Computed values

Ag<sub>4</sub>Sc<sub>3</sub>(101) surface in I4/mmm, top layer Sc, then Ag and Sc and, on the other side, top layer Ag, then Sc; DFT (r2SCAN); mean surface energy 1.47 J/m²; mean tensile surface stress averaged over directions 1.3 N/m
AgCuGa<sub>2</sub>Se<sub>4</sub>(101) surface in I-4, top layer Se, then Ga, Se and Ga, from the bulk band edges; hybrid DFT (HSE06); electron affinity 4.5 eV
SrVO2(SeO3)F in Pbca, self-trapped hole; DFT (r2SCAN); trapping energy 0.69 eV; level above valence band 1.71 eV; distortion energy 1.02 eV
AlIn<sub>3</sub>O<sub>6</sub> in R-3, substitutional Cl impurity at the O site, Wyckoff position 18f (0.02, 0.2, 0.4), at the chemical potential limit most favorable to the defect; r2SCAN with HSE06 band edges (remark: further charges may be stable); formation energy with Fermi level at valence band top (charge +1) -0.96 eV; formation energy with Fermi level at valence band top (charge 0) 2.34 eV
HgCd3Se4 in P-43m, interstitial Se; r2SCAN+rVV10 with HSE06 band edges; emission width at 300 K (electron capture at charge +1) 0.28 eV
Cu2HfTe2Se in C2/m, Hf vacancy, in the growth that favours it most; r2SCAN with HSE06 band edges (remark: further charges may be stable); formation energy with Fermi level in mid gap 1.75 eV
CaGe<sub>4</sub>O<sub>9</sub> in C2, substitutional La impurity at the Ca site, in the growth limit that most favours this defect; r2SCAN with HSE06 band edges; formation energy with Fermi level at valence band top (charge +1) -3.65 eV; formation energy with Fermi level at valence band top (charge -1) 5.27 eV
PuSbTe(100) surface in P4/nmm, top layer PuSbTe, then PuSbTe; r2SCAN+rVV10; work function 4.2 eV
full-Heusler AlCo<sub>2</sub>Cr(111) surface, top layer Co, then Al; DFT (r2SCAN); work function 3.7 eV
CaO<sub>4</sub>Se in I4<sub>1</sub>/a, substitutional Na impurity at the Ca site, in equilibrium with the host's decomposition products; r2SCAN with HSE06 band edges; formation energy with Fermi level in mid gap 0.38 eV
Bi<sub>3</sub>SbTe<sub>6</sub> in R-3m, H interstitial, in the growth limit that most favours this defect; r2SCAN+rVV10 with HSE06 band edges (remark: further charges may be stable); formation energy with Fermi level at valence band top (charge +1) 1.18 eV; formation energy with Fermi level at valence band top (charge -1) 2.43 eV
KNiGa2(PO4)3·2H2O in C2/c, (001) surface, ending in O over half a plane of H and OH; r2SCAN+U; filled surface states above valence top 1.01 eV; empty surface states below conduction bottom 0.48 eV; tensile surface stress averaged over directions -0.5 N/m